(11-20)-oriented ordered Sc$_{0.5}$In$_{0.5}$N surface (No. 156), film thickness 3.6 Å / N12 / IP: 4.28 eV
epsilon-indium monoselenide (No. 187), 2D slab, 3-layer slab / HSE06@PBE / IP: 5.87 eV
CdTe (Pbca), (010) surface, 18.4 Å film / r²SCAN+D3(BJ) / IP: 5.60 eV [measured: CdTe (phase not stated): ionisation energy = 5.78 eV (photothreshold)]
(11-20)-oriented Ga$_{5}$N$_{2}$As$_{2}$Sb surface (No. 160), film thickness 7.4 Å / r²SCAN+D3(BJ) / IP: 5.06 eV
(010)-oriented Mg$_{2}$Zn$_{2}$Se$_{3}$Te surface (No. 8), film thickness 10.4 Å / HISS / IP: 6.68 eV
ordered In$_{0.5}$Ga$_{0.5}$Se (No. 25), 2D slab, 2-layer slab / DFT-LDA / IP: 5.66 eV
NbGaF6 (Fm-3m), (001) surface, 13.4 Å film / DFT-LDA / IP: 7.59 eV
(11-20)-oriented CuGeAsSe surface (No. 160), film thickness 7.9 Å / r2SCAN meta-GGA / IP: 5.15 eV
(010)-oriented Cd$_{3}$ZnS$_{3}$Se surface (No. 8), film thickness 10.2 Å / r2SCAN meta-GGA / IP: 6.20 eV
germanium telluride (No. 166), 2D slab, 3-layer slab / MS1 / IP: 4.11 eV
(110)-oriented BaPdS$_{2}$ surface (No. 63), film thickness 11.3 Å / DFT (PBEsol) / IP: 3.36 eV
BiRhBr$_{6}$, 2D slab / r2SCAN meta-GGA / IP: 6.68 eV